Compound & Space group & System & Functional & Result \\
\hline
AlVO3 & R-3 & neutral vacant vanadium site, under vanadium-rich conditions & r2SCAN+U & formation energy 4.19 eV \\
Ca3PtZn2 & Pnma & (201) surface & DFT (r2SCAN) & surface energy 0.64 J/m² \\